First-principles data

formula & system & functional & remark & result \\
\hline
reaction Ti(N(CH3)2)3Cp(g) + 2/3 Si3H8(g) → TiSi2(s) + CpH(g) + 3 CH3NCH2(g) + 11/3 H2(g) & - & optB88-vdW//rev-vdW-DF2 & this method missed its lab check, putting depositions too far uphill & ZPE-uncorrected reaction energy (electronic energies only) 4.25 eV; reaction free energy at 200 °C with each gas at 1 bar -0.12 eV; reaction free energy at 300 °C with each gas at 1 bar -0.91 eV; reaction free energy at 400 °C with each gas at 1 bar -1.70 eV \\
surface reaction H2O* → OH* + H* over PtSi(011), Si-terminated, axes b < a < c, with a preadsorbed Si density of 15.8 per nm² & simulation cell of 1.58 nm² in the surface plane & r2SCAN+rVV10//rev-vdW-DF2 & the same calculation in rev-vdW-DF2 missed its lab check on clean surfaces' barriers; the surface itself rearranges; the search may have missed a lower arrangement of the layer & activation energy from the adsorbed reactant 0.06 eV; transition-state energy referenced to the vapour-phase reactant -0.24 eV; transition-state destabilization relative to the clean surface, both energies referenced to the gas (positive = less stable) 0.16 eV \\
the reaction Si2H6* → 2 SiH3* on Mo(110) precovered with 1.7 (CH3)3CN per nm² & 1.75 nm² cell & harmonic transition-state theory on optB88-vdW//rev-vdW-DF2 & the same calculation in rev-vdW-DF2 missed its lab check on clean surfaces' barriers; the path may rise further; only an estimate, as no saddle converged; further bonds break past the saddle & log10 of the reactive uptake coefficient at 300 °C, excluding site blocking by the layer -5.2 \\
initially bare Si(111), with adatoms and rest atoms (2×2), after adsorbing 10.4 F per nm² & reaction HF(g) → F(surface) + 1/2 H2(g), 1.53 nm² cell & RPBE//r2SCAN+rVV10 & r2SCAN+rVV10 missed its lab check on metals; a rebuilt layer, which a real surface needn't reach & avg. reaction energy, zero to current coverage -1.51 eV \\
(001) silicon with HfO2 over an interlayer of SiO2 & interstitial H (charge -1; 0.9 Å into the Si from the Si/SiO2 interface at the channel's upper face; nearest its centre are H at 0.0 Å, Si at 1.6 Å and O at 2.3 Å) in a stack & PBEsol on HSE06 geometries & atoms' shifts narrowly missed their lab check; one small model of the interface & defect-induced initial-state Si 2p CLS of a single atom at 1.6 Å from the centre of the defect -0.90 eV; defect-induced initial-state O 1s CLS of a single atom at 2.3 Å from the centre of the defect -0.90 eV; defect-induced initial-state O 1s CLS of a single atom at 2.5 Å from the centre of the defect -0.39 eV; defect-induced ΔE_B(Si 2p) (initial state, one atom 2.7 Å from the defect center, 3rd highest of 3 distinct values there) -0.67 eV; defect-induced chemical shift of the silicon 2p binding energy (initial state, one atom, 2nd highest value among 3 environments at 2.7 Å from the defect centre) -0.59 eV; initial-state Si 2p core-level shift (CLS) in binding energy due to the defect for a single atom at 2.7 Å from its centre (highest in value of 3 inequivalent sites there) -0.29 eV \\
low-density non-crystalline InGaZnO4 (mass density 4.75 g/cm³) & O atom (bonded to 1 In, 1 Ga and 1 Zn; to 1 In, 1 Ga and 2 Zn without the defect; 2.70 Å from the defect) at interstitial H (charge +1; as a hydroxyl; nearest metals Ga at 2.4 Å, Zn at 2.6 Å, In at 2.7 Å, Ga at 3.2 Å and Zn at 3.3 Å) & DFT-r2SCAN & such values missed their lab check; a learned potential made the glass; includes a lasting rearrangement of the glass & ¹⁷O quadrupole coupling constant (C_Q) 4.78 MHz; asymmetry parameter η of the electric field gradient tensor 0.62 \\
diffusive transport of sulfur along the Rh(111)/TiN(111) coincidence interface (TiN terminated by Ti) & 16:13 surface unit cells, twist angle 13.9°, in-plane strain in TiN of -0.4% and -0.4% & DFT-r2SCAN & this method missed its lab check; an idealized interface & sulfur interstitial or interstitialcy migration barrier in the [-101] direction 1.94 eV; sulfur interstitial or interstitialcy migration barrier in the [1-21] direction 1.94 eV \\
InF3(01-12) & reaction In* + 3 F* + THF(g) → In vacancy + InF3(THF)(g) at a top In atom (originally bonded to 6 F), 1.17 nm² cell & rev-vdW-DF2//r2SCAN+rVV10 & not checked against measurements & overall ΔE per removed atom 3.08 eV \\